Calculated properties

UPS in P4/nmm, No. 129, Sb_{S} defect, 6.25% Sb-doped by GGA-PBEsol => cell parameter a 3.741 Å, c-axis length 7.760 Å, avg. dopant–NN distance (5 neighbors) 2.896 Å, relative change in mean atomic volume 1.418 %
pilsenite (Bi4Te3) in R-3m, Be substituting for Bi (3-fold site), 1 in 16 by r²SCAN => cell parameter a 4.429 Å, c-axis length 43.60 Å, avg. dopant–NN distance (3 neighbors) 2.541 Å, relative change in mean atomic volume -1.880 %
Ta8RuAlC6 in P-6m2, No. 187 by r²SCAN => cell parameter a 3.116 Å, c-axis length 23.99 Å
WRuCu2Al6 in Amm2, No. 38 by r²SCAN => cell parameter a 4.313 Å, b-axis length 4.274 Å, c-axis length 15.18 Å
In3GaSe2S2 in P3m1, No. 156, Zn_{In} defect (site 4 of 6), 1 in every 18 substituted by r²SCAN+D3(BJ) => cell parameter a 3.874 Å, c-axis length 32.47 Å, avg. dopant–NN distance (4 neighbors) 2.417 Å, relative change in mean atomic volume -1.270 %
Ag4Al in C2/m, No. 12, Zn_{Ag} defect, 1 in every 24 substituted by GGA-PBEsol => cell parameter a 8.953 Å, b-axis length 4.024 Å, c-axis length 6.377 Å, avg. dopant–NN distance (12 neighbors) 2.821 Å, relative change in mean atomic volume -0.548 %
LaPtGe3 in P2/m by r²SCAN => cell parameter a 4.358 Å, b-axis length 4.302 Å, c-axis length 11.43 Å, theoretical density 8.710 g/cm^3, nearest-neighbor distance averaged over all atoms 2.607 Å, conventional unit cell angle β 100.7 deg
trivanadium heptoxide (V3O7) in Pmmn, No. 59, Cl_{O} defect (site 1 of 3), 1 in every 28 substituted by r²SCAN+D3(BJ) => cell parameter a 5.357 Å, b-axis length 10.60 Å, c-axis length 4.402 Å, average distance from the impurity site to its closest neighbour 2.234 Å, relative change in mean atomic volume 3.058 %
Sn3As2S6 in P-3 by HSE => cell parameter a 7.027 Å, c-axis length 6.641 Å, theoretical density 4.084 g/cm^3, nearest-neighbor distance averaged over all atoms 2.429 Å, minimum distance between any two atoms 2.264 Å
Ta3B4 in Immm, No. 71, Ga_{B} defect (9-fold site), 1 in every 20 substituted by r²SCAN => cell parameter a 3.174 Å, b-axis length 3.312 Å, c-axis length 14.10 Å, avg. dopant–NN distance (2 neighbors) 2.046 Å, relative change in mean atomic volume 2.754 %
Na2Nb2Se3S in P3m1 by r²SCAN => cell parameter a 3.526 Å, c-axis length 14.68 Å
Hf5TiNbN7 in R3m, No. 160, Sn_{Hf} defect (site 4 of 5), 20% Sn-doped by r²SCAN => cell parameter a 3.188 Å, c-axis length 59.50 Å, avg. dopant–NN distance (6 neighbors) 3.022 Å, relative change in mean atomic volume 11.33 %
Bi4V2O11 in P-1, As substituting for Bi (site 2 of 2), 1 in 8 by HSE => cell parameter a 5.757 Å, b-axis length 5.800 Å, c-axis length 8.200 Å, avg. dopant–NN distance (7 neighbors) 2.603 Å, relative change in mean atomic volume 0.483 %
Zr3C2 in Immm, No. 71 by r²SCAN => cell parameter a 3.345 Å, b-axis length 4.696 Å, c-axis length 10.02 Å, theoretical density 6.284 g/cm^3, nearest-neighbor distance averaged over all atoms 2.291 Å, mean bond length at the C site for 6-fold coordination 2.330 Å
calcium orthostannate (Ca2SnO4) in Pbam, No. 55, Ag_{Ca} defect, 1 in every 8 substituted by r²SCAN => cell parameter a 5.739 Å, b-axis length 9.802 Å, c-axis length 3.238 Å, avg. dopant–NN distance (7 neighbors) 2.449 Å, relative change in mean atomic volume -0.082 %
monoclinic zirconium oxide in P2_1/c, No. 14, Zn_{Zr} defect, 1 in every 8 substituted by HSE => cell parameter a 5.165 Å, b-axis length 5.165 Å, c-axis length 5.352 Å, avg. dopant–NN distance (7 neighbors) 2.223 Å, relative change in mean atomic volume 0.265 %
YScN2 in P-3m1, No. 164 by r²SCAN => cell parameter a 3.326 Å, c-axis length 16.29 Å
wolframite-type MgWO4 in P2/c, Cu substituting for Mg, 1 in 4 by r²SCAN => cell parameter a 4.675 Å, b-axis length 5.715 Å, c-axis length 4.901 Å, avg. dopant–NN distance (6 neighbors) 2.084 Å, relative change in mean atomic volume -0.183 %
SrCa2Zn2 in P4/mbm by r²SCAN => cell parameter a 8.189 Å, c-axis length 4.541 Å
aluminum arsenide (AlAs), Sn_{Al} defect, 25% Sn-doped by r²SCAN => cell parameter a 5.815 Å, avg. dopant–NN distance (4 neighbors) 2.677 Å, relative change in mean atomic volume 7.515 %
MgHg2S3 in Cmc21 by HSE => cell parameter a 12.37 Å, b-axis length 7.141 Å, c-axis length 6.739 Å, theoretical density 5.823 g/cm^3, nearest-neighbor distance averaged over all atoms 2.488 Å, minimum distance between any two atoms 2.453 Å
Ag2HgSiS4 in Pmn2_1, No. 31, Cu_{Hg} defect, 1 in every 4 substituted by r²SCAN => cell parameter a 7.522 Å, b-axis length 7.037 Å, c-axis length 6.571 Å, avg. dopant–NN distance (4 neighbors) 2.322 Å, relative change in mean atomic volume -2.850 %
NbPd5Ag2 in I4/mmm by r²SCAN => cell parameter a 4.000 Å, c-axis length 15.68 Å
ScNiAl4 in P2_1/m, No. 11, Ga_{Al} defect (4-fold site), 1 in every 16 substituted by r²SCAN => cell parameter a 3.958 Å, b-axis length 6.516 Å, c-axis length 7.691 Å, avg. dopant–NN distance (4 neighbors) 2.469 Å, relative change in mean atomic volume -0.209 %